First-principles data

Compound & Space group & System & Theory & Remark & Result \\
\hline
Co diffusion along the (20-21)[1-210] symmetric tilt grain boundary in hcp Ru & - & - & GGA-PBEsol & the same calculation in r2SCAN missed its lab check & E$_{segr}$ vs the solute in its ground-state site in bulk Ru (<0 = bound) -0.34 eV \\
clean GaN(11-20) & - & reaction PH3(g) → PH2* + H* (dissociative adsorption; PH2 goes to the Ga atom and H to the N atom) at two bonded surface atoms (bare Ga and bare N), 1.14 nm² cell & r2SCAN+rVV10 & this method missed its lab check on barriers & reaction barrier with respect to the adsorbed initial state 1.15 eV; TS energy relative to isolated reactants 0.12 eV; reverse barrier 1.78 eV \\
α-Al$_{2}$O$_{3}$ & R$\bar{3}$c, rhombohedral & Mo$_{i}$, net spin moment: 2 μB for charge +2, 1 μB for charge +1 & r²SCAN & such values missed their lab check & 0 K emission peak width (FWHM) for capture of a CBM electron by the +2 charge state 0.73 eV; full width at half maximum of the emission band at 0 K for hole capture at charge +1 0.74 eV \\
zinc-blende SiGe & F-43m & Pd on Si's site, an ordered alloy, charge -1, spin 1/2, about C1 symmetry, nucleus: Si with 4 Ge at 2.39 to 2.41 Å, 3.91 Å from the atom with the most spin & HSE & not the lowest state that a search found; the ground state is unsure; sensitive to the k-mesh; rough, as it's sensitive to the k-mesh; the isotropic part lacks core polarization & Fermi-contact hyperfine coupling a for silicon-29 -26.1 MHz; axial component b of the ²⁹Si hyperfine tensor (A∥ = a + 2b) -3.24 MHz \\
α-cristobalite SiO$_{2}$(101) slab bearing 4.9 single silanols (≡Si-OH) per square nanometer of surface & - & band of the O-H stretch of OH bonded to Zn (one mode per cell) at the reacting site before the step Zn-O-H* + Hf(NMe2)4 → Zn-O-Hf(NMe2)3* + HNMe2 (earlier: ZnMe2 binds at O-H and loses Me as CH4, then H2O replaces the grafted group's Me with OH, releasing CH4), slab model with a cell area of 1.6 nm² & GGA-PBEsol & such values missed their lab check in r2SCAN+rVV10 & harmonic frequency 3726 cm-1 \\
monoclinic HfO$_{2}$ & P2$_{1}$/c, monoclinic & Vac$_{O}$–Mg$_{Hf}$ pair, O site with 3 Hf ligands, mean bond length 2.08 Å, net spin moment 1 μB when the charge is -1 and 0 μB when it is -2, metastable geometry at charge -2 & DD-r2SCAN & - & trap level E$_{t}$ − E$_{v}$ (−2/−1) 5.62 eV; trap depth E$_{c}$ − E$_{t}$ (−2/−1) 0.96 eV \\
clean Al(111) surface & - & band of the Al-Cl stretch of Cl bonded to Al and Mo (mixed with the motion of the slab's own bonds; the lower in wavenumber of 2 such; 2 modes per cell) at the reacting site after the step MoCl4* → MoCl3* + Cl* (earlier: MoCl5 dissociates at its bond to Cl), slab model with a cell area of 1.1 nm² & GGA-PBEsol & such values missed their lab check in r2SCAN+rVV10; the product may have lower forms & intensity-weighted centroid of the harmonic frequencies 366 cm-1 \\
HfO$_{2}$/SiO$_{2}$ on s-Si$_{0.75}$Ge$_{0.25}$(001) (pseudomorphic to Si) & - & Si dangling bond (backed by two Ge and one O) with added Cl (charge 0; 0.5 Å into the amorphous SiO2 from the Si0.75Ge0.25/SiO2 interface at the channel's lower face; nearest its centre are Si at 1.0 Å, Cl at 1.0 Å and O at 2.1 Å) in a stack & PBEsol on HSE06 geometries & atoms' shifts narrowly missed their lab check; one small model of the interface; the alloy is an ordered stand-in & defect-induced initial-state O 1s CLS of a single atom at 4.4 Å from the centre of the defect -0.04 eV; defect-induced initial-state Ge 2p CLS of a single atom at 4.4 Å from the centre of the defect 0.03 eV; defect-induced initial-state Si 2p CLS of a single atom at 4.4 Å from the centre of the defect 0.04 eV; defect-induced initial-state Si 2p CLS of a single atom at 4.6 Å from the centre of the defect 0.05 eV; defect-induced initial-state Si 2p CLS of a single atom at 4.7 Å from the centre of the defect 0.02 eV; defect-induced initial-state O 1s CLS of a single atom at 4.7 Å from the centre of the defect -0.02 eV \\
threefold-coordinated As atom (two Ga neighbors, one Al neighbor, one dangling bond) near the Al$_{2}$O$_{3}$/As-terminated GaAs(001) interface & - & 1.0 Å into the GaAs from interface 2, the lower As-terminated (001) face of GaAs against Al2O3, total charge 0, reaction: As-H + H2O → As-OH + H2 & HSE & one path at one site in one model; more than one step, with one saddle converged; not checked against measurements & E$_{a}$,fwd 2.65 eV; reverse barrier 2.82 eV \\
amorphous In-Ga-O with In:Ga = 2:1 & - & Ga atom (bonded to 4 O; 3.71 Å from the defect) at interstitial H (charge -1; as H on metal; nearest metals In at 1.8 Å, In at 2.0 Å, Ga at 2.7 Å, In at 3.5 Å and In at 3.6 Å) & r²SCAN & such values missed their lab check; a learned potential made the glass; usually not the lowest form at this charge; includes a lasting rearrangement of the glass & C_Q(⁷¹Ga) 16.6 MHz; quadrupolar asymmetry parameter η$_{Q}$ 0.62 \\
shorted capacitor of polar (Pca21) Hf0.5Zr0.5O2 (001) on Ti-ended TiN(111) and under Ta(110) & - & 8 cation planes thick, ordered alloy, rock-salt TiN and bcc Ta strained to fit the film, abrupt single-domain model, polarization counted from cubic fluorite, polarized away from the top interface, planes counted from the interface that the polarization points away from & r2SCAN+rVV10 & not checked against measurements; the film became distorted at an interface & layer-resolved density of states at E$_{F}$ for cation layer 1 0.18 per eV per cation; layer-resolved density of states at E$_{F}$ for cation layer 2 0.014 per eV per cation; layer-resolved density of states at E$_{F}$ for cation layer 3 0.0012 per eV per cation; layer-resolved density of states at E$_{F}$ for cation layer 4 0.00026 per eV per cation; layer-resolved density of states at E$_{F}$ for cation layer 5 0.0010 per eV per cation; layer-resolved density of states at E$_{F}$ for cation layer 6 0.014 per eV per cation \\
third intermediate in the aqueous cleavage of the Si-O bond of SiF3-OSiH3 (a cluster model of SiO2) by water (helped by acetic acid) & - & 3 further explicit waters, etchant at 1 mol/L, associative path; at this point: adduct & ωB97M-V/SMD//B3LYP-D4 & - & bond order (Wiberg) of the Si–O linkage to the departing fragment 0.38; central Si atomic charge (IAO) 1.96 e; IAO charge on the leaving O -0.84 e \\
cubic GaSb & - & Rh$_{Ga}$, each chemical potential set to the energy per atom of the pure element & rev-vdW-DF2 with HSE06 band edges & an unsure finite-size correction; a lower state may be missing; not checked against measurements & formation energy (E$_{F}$ = E$_{g}$/2) 1.06 eV; lowest-formation-energy charge state at midgap 0.00 e \\
zinc-blende GaAs & F-43m & Ga on As's site next to N on As's site, charge 0, spin 1, about Cs symmetry & HSE & the ground state is unsure & total net spin on arsenic atoms 0.67 electrons; total net spin on gallium atoms 1.33 electrons; total net spin on nitrogen atoms 0.00 electrons \\
Ge(111), with one F on each top Ge atom & - & etch step (*Ge)3GeF + MeOH(g) → (*Ge)3Ge(OCH3) + HF(g) (MeOH replacing F), 1.25 nm² cell & ωB97M-V//r2SCAN+rVV10 with a CCSD(T) cluster correction & r2SCAN+rVV10 missed its lab check on barriers & energy barrier from the adsorbed state 0.56 eV; transition state energy with respect to the separated reactants -0.11 eV; barrier for the reverse step, starting from the adsorbed products 0.47 eV; overall barrier height with desorption, max(E$_{j}$ − E$_{i}$) for state j after state i 0.56 eV \\
a shorted capacitor of wurtzite AlN (0001) between Ru(0001) electrodes & - & 8 cation planes thick, hcp Ru strained to fit the film, abrupt single-domain model, with 1/3 N added for each outermost cation at its top interface, polarized away from the top interface & TASK on r2SCAN+rVV10 geometries & the same calculation in HSE06 missed its lab check & conduction-band offset from the electrode Fermi level (P away from the interface) 3.30 eV; electron barrier height for polarization directed toward the interface 4.03 eV; p-type Schottky barrier with polarisation pointing away from the interface 2.73 eV; Φ$_{p}$ (P pointing toward the interface) 2.00 eV \\
sublimation 1/2 Al2(C6H14NO)2(tBu)4(s) → AlC14H32NO(g) (C6H14NO has SMILES CC(C)(C)NCC[O-]) & - & molecular solid in P21/c, primitive cell of 2 formula units, assumed to pack like the corresponding gallium compound & PBE0-D4//rev-vdW-DF2 & the same calculation in rev-vdW-DF2 missed its lab check on differences between like compounds & static-lattice sublimation energy 97.9 kJ/mol; ΔH$_{subl}$ at 298 K (est., static energy less 2RT) 92.9 kJ/mol \\
In_Ru in a-Ru$_{46}$W$_{28}$N$_{26}$ & - & sample mean, one value per site & PBEsol on r2SCAN geometries & not checked against measurements; a learned potential made the glass; the glass settled further at some sites; only 2 sites gave a value & ΔE$_{sub}$, reference: bulk In, bulk Ru 0.45 eV \\
gas-phase oxidative addition NbHCp2 + NH3 → NbH2(NH2)Cp2 & - & - & transition-state theory with Eckart tunneling on r2SCAN-D4//ωB97X-D3(BJ) & the same calculation in ωB97M-V missed its lab check on rates; needs a change of spin, so may be far slower; another path, which needs no crossing of spins, may set the rate; may be far slower at low pressure & log10 of the high-pressure-limit rate constant (cm³ molecule⁻¹ s⁻¹) for the singlet pathway at 100 °C -19.3; log10 of the high-pressure-limit rate constant (cm³ molecule⁻¹ s⁻¹) for the singlet pathway at 200 °C -18.2; log10 of the high-pressure-limit rate constant (cm³ molecule⁻¹ s⁻¹) for the singlet pathway at 300 °C -17.5; log10 of the high-pressure-limit rate constant (cm³ molecule⁻¹ s⁻¹) for the singlet pathway at 400 °C -16.9 \\
hydroxylated w-ZnO(0001) with a bridging OH coverage of 5.6 nm⁻² & - & surface O atom (bonded to 2 H and Zn; donating an H bond to Cl, donating an H bond to O; 0.6 Å above the adsorbate-free surface's top heavy atom) beside reacted HCl (split into Cl (on Zn) and H (on O)), adsorbed at an areal density of 0.92/nm² & r2SCAN ΔSCF on r2SCAN+rVV10 geometries & its lab check passed, but had no case like this; the slab has an unscreened polarization field; other products may be lower & final-state (screening) contribution to the O 1s binding energy shift from the substrate line 1.81 eV \\
initially bare Mo(110), then modified (added Br: 3.6 per nm²) & - & recoil ejection of MoBr from the surface, kick along the outward normal to the group MoBr as a whole with ligands that it shared with its neighbours, which has 10 Mo-Mo and 2 Br-Mo bonds to the surface and whose Mo lies 2.07 Å below the highest atom, 0.84 nm² cell at 0 K & r2SCAN+rVV10 on r2SCAN geometries & the same calculation in r2SCAN missed its lab check on differences between elements' cohesive energies & unrelaxed binding energy of MoBr (cost of removal as a neutral unit, all atoms fixed) 8.93 eV \\
zinc-blende GaP & F-43m & Sc on Ga's site, charge 0, atom: Ga with 4 P at 2.36 Å, 5.4 Å from the defect & r2SCAN ΔSCF & such values missed their lab check, which had only other elements; one k-point can split like atoms by about 0.3 eV & binding-energy shift of the Ga 2p photoemission peak from its position in the defect-free material 0.01 eV; initial-state component of the gallium 2p XPS chemical shift, referenced to the defect-free host 0.01 eV; final-state contribution to the Ga 2p core-level shift relative to the perfect crystal 0.00 eV \\
hydroxylated bixbyite In$_{2}$O$_{3}$(111) surface with 3.4 bridging OH groups per nm² & - & surface In atom (bonded to 5 O, and to O of the adsorbate; 1.4 Å below the adsorbate-free surface's top heavy atom; one of 2 alike) beside reacted HCOOH (split into CHO2 (on In) and H (on O)), adsorbed at an areal density of 0.56/nm² & r2SCAN ΔSCF on r2SCAN+rVV10 geometries & its calibration, in a metal, may not carry over; other products may be lower & binding energy E$_{b}$ of the indium 3d5/2 level with respect to the vacuum level of the surface without adsorbates (calibrated to one measured line) 448.52 eV \\
non-crystalline SrTiO$_{3}$ & - & reaction Ti-O + NH3 → Ti-NH2 + H-O of one molecule with one Ti-O bond, for the bond with the lowest-energy transition state found & PBE0-D3(BJ) on r2SCAN+rVV10 geometries & barely checked against measurements; a learned potential made the glass; probably about 0.2 eV too low, to judge by coupled cluster on molecules; the search is unsure in glasses with a metal; the attacked bond doesn't fully break & reaction barrier measured from the molecule's most stable state beside the bond 0.18 eV \\
cubic Ir & Fm$\bar{3}$m, cubic & step running along the [001] direction on the (110) facet, non-reconstructed (430) vicinal slab, 1 ML step height, 9.5 Å terrace width & RPBE on rescaled PBEsol geometries & the same calculation in r2SCAN+rVV10 missed its lab check; not converged with the slab's thickness or the k-mesh & ledge formation energy per edge repeat unit 253 meV; step energy per unit length 65.1 meV/Å \\
ferroelectric LiTaO$_{3}$ & - & Fe$_{i}$ & r2SCAN with HSE06 band edges & a lower state may be missing; a charge may not be stable; the carriers may be the host's own & most positive stable charge state 6 e \\
the reaction SiFCH3* → SiCH3* + F* on Si-terminated Mo5Si3(110) & - & - & r2SCAN+rVV10//rev-vdW-DF2 & not checked against measurements & reaction energy at infinite separation of the adsorbed species 0.26 eV \\
third transition state in the aqueous cleavage of the Si-P bond of SiF3-PH2 (a cluster model of phosphorus-doped silicon) by HF2⁻ & - & 3 further explicit waters, etchant at 1 mol/L, associative path; at this point: 2 H transfers & ωB97M-V/SMD//B3LYP-D4 & - & bond order (Wiberg) of the Si–P linkage to the departing fragment 0.64; central Si atomic charge (IAO) 1.84 e; IAO charge on the leaving P -0.17 e \\
5-layer stack of InSe in AbbA BccB CaaC BccB AbbA stacking & - & atomic planes listed from the bottom, A/B/C for anions and a/b/c for cations & DFT-LDA & not checked against measurements & interlayer distance between the facing atomic planes of layers 1 and 2 from the bottom 2.869 Å; interlayer distance between the facing atomic planes of layers 2 and 3 from the bottom 2.870 Å; interlayer distance between the facing atomic planes of layers 3 and 4 from the bottom 2.870 Å; interlayer distance between the facing atomic planes of layers 4 and 5 from the bottom 2.869 Å \\
amorphous In-Zn-O with In:Zn = 1:3 & - & O atom (bonded to 2 In and 1 Zn at 1.93 to 2.12 Å), pristine structure from quench run 5 & r2SCAN with semicore states & such values missed their lab check; a learned potential made the glass & ¹⁷O quadrupolar coupling constant C_Q 4.66 MHz \\
single In atom adsorbed on the bare Ta-terminated θ-TaN(0001) surface & - & - & transition-state theory on rev-vdW-DF2 & the same calculation in r2SCAN+rVV10 missed its lab check on barriers & rate constant k$_{hop}$(25 °C) per path, easiest direction 6.1e+10 s⁻¹ \\
splitting of surface-bound HI into surface-bound H and I on (112)-oriented, Si-terminated tetragonal WSi$_{2}$ predosed with oxygen to a surface density of 14.5 atoms/nm² & - & periodic surface cell of 1.24 square nanometres & RPBE//rev-vdW-DF2 & not checked against measurements; the surface itself rearranges; the layer rearranges into a lower form than its reference; the layer has a lower arrangement that the search missed; may include a further rebuilding of the surface & reaction energy at infinite separation of the adsorbed species -0.66 eV \\